AgBC4PN3 in R3m / PBEsol+D3(BJ) (remark: doubtful: it includes the strain energy of another functional's geometry) / energy of mixing from AgBC4N4 and AgBC4P4 in the P-43m structure: -28.18 meV/atom